First-principles data

crystal & space group & theory & cell volume per atom [Å3/atom] \\
\hline
AlGaBaO4 & No. 173 & r²SCAN & 15 \\